{"formula": "Tl3Si26", "sg": "R3m, #160", "xc": "r2SCAN+rVV10", "energy above competing phases [meV/atom]": 40, "states at Fermi level [per eV per atom]": 0.05}